First-principles data

Q: What does RPBE//r2SCAN+rVV10 give for the etch step Cl2(g) → 2 Cl (each on 1 Si) (Cl2 breaking its Cl-Cl bond) on bare 4H-SiC(11-20) (1.07 nm² cell) (remark: not checked against measurements; a spin crossing wasn't calculated; the path was followed in a higher electronic state; the saddle may be that of another motion)?
A: The intrinsic activation energy (relative to the adsorbed reactant) is 0.05 eV, the energy of the TS referenced to the separated reactants is -0.13 eV and the E_b,rev is 3.03 eV.

Task: estimate the CCSD(T)//ωB97X-D3(BJ) result for the gas-phase reaction SiH(CH₃)₂(OH) + H₂O → SiH(CH₃)(OH)₂ + CH₄ (remark: the same calculation in ωB97M-V missed its lab check on activation energies).
Answer: Δ‡H at 298 K (singlet PES, referenced to separated reactants) 171.0 kJ mol⁻¹

Q: What does r2SCAN+rVV10 give for the etch step SF6(g) → 3 F (each on 1 Ir) + SF3 (on 1 O) (SF6 breaking its S-F bond) on bare (110) facet of IrO₂ (1.20 nm² surface cell)?
A: The ZPE correction to the adsorption energy before reaction is 0.02 eV.

Q: What does CCSD(T)//ωB97X-D3(BJ) give for the gas-phase ion-pair formation e⁻ + SiF3(StBu) → SiF2(StBu)⁺ + F⁻ + e⁻ (remark: not checked against measurements)?
A: The thermodynamic threshold energy at 0 K is 10.73 eV.

Q: What does HSE06 (relaxed in HSE06) give for F on O's site in amorphous In-Zn oxide (In:Zn = 1:1) (at an O site originally bonded to Zn at 1.96 Å, In at 2.09 Å, In at 2.14 Å, Zn at 2.22 Å) (remark: a learned potential made the glass; not checked against measurements; one site in one model)?
A: The Fermi level, counted upwards from the conduction band minimum, at which the ion takes two electrons and parts into a neutral O vacancy and a distant ion (charge +1) is 0.66 eV.

Q: What does HSE give for N_O in hafnon (hafnium silicate) (each chemical potential set to the energy per atom of the pure element) (remark: an unsure finite-size correction; not checked against measurements)?
A: The formation energy at the VBM for charge state +5 is -1.04 eV.

Task: estimate the rev-vdW-DF2 result for substitutional Mg at the Ti site 0.8 Å below the Si/Ti-terminated TiSi(210) surface (unit-cell axes b < c < a).
Answer: height of the magnesium atom over the uppermost atoms of the pristine surface -0.53 Å, distance of Mg from the ideal lattice position 0.31 Å, distance between Mg and the closest Si atom 2.66 Å, distance between Mg and the closest Ti atom 3.15 Å, Bader charge of the magnesium atom 1.48 e and maximum atomic displacement d_max in the host 0.17 Å

Task: estimate the LDA result for La-doped polar orthorhombic HfO₂ (Pca2₁) with La on 6.25% of cation sites and charge-compensating vacancies on 1.56% of O sites (film constrained in plane to the (001) net of the polar phase, biaxially strained by -2%, own lowest-energy orientation, alloy modeled by one Hf₃₀La₂O₆₃ SQS) (remark: not checked against measurements).
Answer: smallest pseudocubic lattice constant 4.903 Å, intermediate pseudo-cubic cell parameter 5.107 Å and maximum pseudocubic lattice parameter 5.232 Å